First-principles data

Formula & Functional & Remark & Result \\
\hline
BeTe(110) deposited on Ba$_2$SnO$_4$(001), coincidence cell 2 & r²SCAN+rVV10 & - & ideal work of separation (W$_{sep}$) 0.257 J m⁻²; minimum interfacial distance 3.58 Å; interface dipole Δ 0.189 eV \\
P6/mmm ScB2(11-20) on Pa-3 FeS2(100) & r²SCAN+rVV10 & this method failed a lab check: work of separation & ideal work of separation (W$_{sep}$) 2.46 J m⁻² \\
Ta$_3$B$_2$(111) deposited on Sr(10$\bar{1}$0), coincidence cell 3 & r²SCAN+rVV10 & - & ideal work of separation (W$_{sep}$) 2.32 J m⁻²; minimum interfacial distance 2.65 Å; interfacial contact potential 1.76 eV \\
InSe(0001) (P$\bar{6}$m2) deposited on Cs$_2$P$_3$(111) & r²SCAN+rVV10 & - & ideal work of separation (W$_{sep}$) 0.270 J m⁻²; minimum interfacial distance 3.63 Å; interface dipole Δ 1.89 eV \\
IrSi(011) deposited on Cu(100), coincidence cell 2 & r²SCAN+rVV10 & - & ideal work of separation (W$_{sep}$) 3.06 J m⁻²; minimum interfacial distance 2.21 Å; interfacial contact potential 0.197 eV \\
P4/mmm TiAl(101) on Fm-3m Au(111) & r²SCAN+rVV10 & - & ideal work of separation (W$_{sep}$) 3.58 J m⁻²; minimum interfacial distance 2.70 Å; interfacial contact potential -0.744 eV \\
Hf$_2$N$_2$S(0001) deposited on Sb$_2$Te$_3$(0001) & r²SCAN+rVV10 & - & ideal work of separation (W$_{sep}$) 0.379 J m⁻²; minimum interfacial distance 3.05 Å; interface dipole Δ 0.570 eV \\
Hf$_5$Si$_3$(10$\bar{1}$0) deposited on NbRu(101) & r²SCAN+rVV10 & - & ideal work of separation (W$_{sep}$) 4.85 J m⁻²; minimum interfacial distance 2.39 Å; interfacial contact potential 0.0142 eV \\
triclinic HfZrO$_4$(110) [baddeleyite (110)] deposited on LuTaO$_4$(010) & r²SCAN+rVV10 & - & ideal work of separation (W$_{sep}$) 1.56 J m⁻²; minimum interfacial distance 2.12 Å; interface dipole Δ -0.788 eV \\
CoGa(110) deposited on Pb$_2$ZrTiO$_6$(110) [perovskite (100)] & r²SCAN+rVV10 & this method failed a lab check: work of separation & ideal work of separation (W$_{sep}$) 1.26 J m⁻² \\
NiO(100) deposited on cubic CdS(100) & r²SCAN+rVV10 & - & ideal work of separation (W$_{sep}$) 0.889 J m⁻²; minimum interfacial distance 2.29 Å; interface dipole Δ -0.0369 eV \\
Pnma Sb2S3(100) on Fm-3m CaF2(110) & r²SCAN+rVV10 & - & ideal work of separation (W$_{sep}$) 0.281 J m⁻²; minimum interfacial distance 2.82 Å; interface dipole Δ 0.627 eV \\
Mo(110) deposited on YPO$_4$(100), coincidence cell 2 & r²SCAN+rVV10 & this method failed a lab check: work of separation & ideal work of separation (W$_{sep}$) 1.07 J m⁻² \\
Sn(100) deposited on AlB$_2$(10$\bar{1}$2) & r²SCAN+rVV10 & - & ideal work of separation (W$_{sep}$) 1.33 J m⁻²; minimum interfacial distance 2.44 Å; interfacial contact potential -1.02 eV \\
WB$_2$(0001) deposited on Ru(10$\bar{1}$1), coincidence cell 3 & r²SCAN+rVV10 & - & ideal work of separation (W$_{sep}$) 6.36 J m⁻²; minimum interfacial distance 2.44 Å; interfacial contact potential -0.110 eV \\
RbHoSe$_2$(10$\bar{1}$4) deposited on ferroelectric orthorhombic ZrO$_2$(210) & r²SCAN+rVV10 & - & ideal work of separation (W$_{sep}$) 1.06 J m⁻²; minimum interfacial distance 2.17 Å; interface dipole Δ -0.137 eV \\